The ligand transfer O* + Hacnac → O-H* + acnac* (acnac = 4-iminopent-2-en-2-olate), which hands acnac to a top Al atom (originally bonded to 3 O) on Al2O3(0001) (α phase, bare surface) (1.37 nm² slab cell) was studied in r2SCAN+rVV10, where its oxygen-aluminum distance in the transition-state geometry, for the bond that forms equals 1.84 Å, its hydrogen-oxygen distance in the transition-state geometry, for the bond that forms equals 1.30 Å, its hydrogen-nitrogen distance in the transition-state geometry, for the bond that breaks equals 1.26 Å and its ν_imag of the transition state (lower bound) equals 961 cm-1.